Computed values

At the transition-state theory on r2SCAN+rVV10 level, the reaction Hf(NMe2)4 → C8H23HfN4* + H* (by C-H scission; Hf(NMe2)4 = tetrakis(dimethylamido)hafnium) at a full inhibitor layer of acetylacetone (enol) (bound by Hacac → C5H7O2* + ½ H2; 2.7 per nm²) on clean W(110) surface (10 Pa gas pressure, 1.48 nm² cell) (remark: not checked against measurements; a product has no bond to the surface, and might desorb; an unconfirmed saddle; with estimated vibrations) shows a log kb (base 10, backward reaction, s⁻¹) at 250 °C of 3.8.
According to transition-state theory on rev-vdW-DF2//r2SCAN+rVV10, the reaction Hf(NO3)4 → Hf(NO3)3* + NO3* on hydroxylated m-ZrO₂(1̄11) with 4.5 bridging OH/nm² (10 Pa gas pressure, 1.33 nm² cell) (remark: this method missed its lab check on sticking probabilities; a higher saddle may lie on the way) has a log kb (base 10, backward reaction, s⁻¹) at 250 °C of 8.5.
At the transition-state theory on HSE06-D3(BJ)//r2SCAN+rVV10 level, the reaction N-H* + HfI4 → N-HfI3* + HI on amorphous Si₃N₄ film surface with NH₂ and NH site densities of 4.3 and 4.3 nm⁻², respectively (10 Pa gas pressure, 1.16 nm² cell) (remark: r2SCAN+rVV10 missed its lab check on sticking probabilities; its edge-sharing tetrahedra may be unusually reactive; one patch of a glass that a learned potential made; other bonds change too; the adsorbed by-product has given its proton to another atom; the slab has a lower form) shows a log kb (base 10, backward reaction, s⁻¹) at 250 °C of 5.0.
At the transition-state theory on optB88-vdW//r2SCAN+rVV10 level, the reaction Hf(NMe2)4 → HfC8H24N4(H)* (in which the surface's O-H bond parts, with what it took from the surface in brackets; Hf(NMe2)4 = tetrakis(dimethylamido)hafnium) at a full inhibitor layer of benzenethiol (bound by PhSH + OH* → C6H5S* + H2O; 4.2 per nm²) on amorphous HfO2 with 6.7 OH per nm² (1.19 nm² cell, gas at 10 Pa) (remark: not checked against measurements; a product has no bond to the surface, and might desorb; an unconfirmed saddle; one patch of a glass that a learned potential made; other bonds change too; with estimated vibrations) shows a log kb (base 10, backward reaction, s⁻¹) at 250 °C of -1.8.
According to transition-state theory on optB88-vdW//r2SCAN+rVV10, the reaction O-H* + MoO2Br2 → O-MoO2Br* + HBr on non-crystalline Ta₂O₅ with 4.7 surface OH groups per square nanometer (10 Pa gas pressure, 1.27 nm² cell) (remark: r2SCAN+rVV10 missed its lab check on sticking probabilities; a lower path may exist; one patch of a glass that a learned potential made; the product isn't quite the equation's; the slab has a lower form; with estimated vibrations) has a log kb (base 10, backward reaction, s⁻¹) at 250 °C of 11.0.
At the transition-state theory on optB88-vdW//r2SCAN+rVV10 level, the reaction MoCl5 → MoCl4* + Cl* at a full inhibitor layer of 1,2,4-triazole (bound by triazole → C2H2N3* + ½ H2; 5.6 per nm²), less one molecule per cell, on clean (100) surface of TiN (10 Pa gas pressure, 1.78 nm² cell) (remark: not checked against measurements; from a constrained structure, not a true saddle; with estimated vibrations) shows a log kb (base 10, backward reaction, s⁻¹) at 400 °C of 12.1 and a log10 of the forward rate per site in s⁻¹ at 400 °C, ignoring the reverse reaction of 4.1.
At the transition-state theory on optB88-vdW//r2SCAN+rVV10 level, the reaction Ru(cymene)(chd) → C16H21Ru* + H* (by C-H scission; Ru(cymene)(chd) = (1,3-cyclohexadiene)(p-cymene)ruthenium) at a full inhibitor layer of acetylacetone (enol) (bound by Hacac → C5H7O2* + ½ H2; 2.5 per nm²), less one molecule per cell, on clean Ru(0001) surface (10 Pa gas pressure, 1.57 nm² cell) (remark: not checked against measurements; a spectator ligand has slipped on or left its metal; other bonds change too; the top may be a constrained point on the way into the layer; with estimated vibrations) shows a log kb (base 10, backward reaction, s⁻¹) at 250 °C of 7.7.
At the transition-state theory on rev-vdW-DF2//r2SCAN+rVV10 level, the reaction [C5H7O2]* + MoCl5 → Cl* + [C5H7O2]MoCl4* at a full inhibitor layer of acetylacetone (enol) (bound by Hacac → C5H7O2* + ½ H2; 3.3 per nm²) on clean Mo(110) surface (10 Pa gas pressure, 1.54 nm² cell) (remark: not checked against measurements; each molecule is taken to wait as the bound ion; from a constrained structure, not a true saddle; with estimated vibrations) shows a log kb (base 10, backward reaction, s⁻¹) at 400 °C of 4.5.
According to transition-state theory on r2SCAN+rVV10, the reaction O-H* + MoCl5 → O-MoCl4* + HCl on α-cristobalite SiO2(101) with 4.9 single silanols per nm² (1.63 nm² cell, gas at 10 Pa) (remark: this method missed its lab check on sticking probabilities; a higher saddle may lie on the way) has a log kb (base 10, backward reaction, s⁻¹) at 250 °C of 12.7 and a log10 of the reaction probability at 250 °C of 0.0.
At the transition-state theory on rev-vdW-DF2//r2SCAN+rVV10 level, the reaction Hf(NMe2)4 → C8H23HfN4* + H* (by C-H scission; Hf(NMe2)4 = tetrakis(dimethylamido)hafnium) at a full inhibitor layer of butanal (bound by butanal → C4H7O* + H*; 3.8 per nm²) on clean (001) surface of C54-TiSi₂ (10 Pa gas pressure, 1.57 nm² cell) (remark: not checked against measurements; a product has no bond to the surface, and might desorb; an unconfirmed saddle; the inhibitors move aside, over an unknown barrier; the slab has a lower form; with estimated vibrations) shows a log kb (base 10, backward reaction, s⁻¹) at 250 °C of 11.5.
At the transition-state theory on rev-vdW-DF2//r2SCAN+rVV10 level, the reaction RuO4 → RuO3* + O* at a full inhibitor layer of butanethiol (bound by BuSH → C4H9S* + ½ H2; 6.1 per nm²) on clean Cu(111) surface (10 Pa gas pressure, 1.48 nm² cell) (remark: not checked against measurements; from a constrained structure, not a true saddle; includes a rearrangement of the surface; the inhibitors move aside, over an unknown barrier; the top may be a constrained point on the way into the layer; with estimated vibrations) shows a log kb (base 10, backward reaction, s⁻¹) at 250 °C of -5.4 and a log10 of the reaction probability at 250 °C of -11.3.
According to transition-state theory on optB88-vdW//r2SCAN+rVV10, the reaction OH* + HCOOH → O2CH* + H2O on non-crystalline Al₂O₃ with 7.2 surface OH groups per square nanometer (10 Pa gas pressure, 1.11 nm² cell) (remark: r2SCAN+rVV10 missed its lab check on sticking probabilities; one patch of a glass that a learned potential made; the slab has a lower form; with estimated vibrations) has a log kb (base 10, backward reaction, s⁻¹) at 250 °C of 11.9 and a log10 of the reaction probability at 250 °C of -0.6.
According to transition-state theory on HSE06-D3(BJ)//r2SCAN+rVV10, the reaction HfCl4 → HfCl3* + Cl* on Co native oxide surface model: wurtzite CoO(0001), 5.7 OH/nm², all bridging (10 Pa gas pressure, 1.40 nm² cell) (remark: r2SCAN+rVV10 missed its lab check on sticking probabilities) has a log kb (base 10, backward reaction, s⁻¹) at 250 °C of 4.0 and a log10 of the reaction probability at 250 °C of 0.0.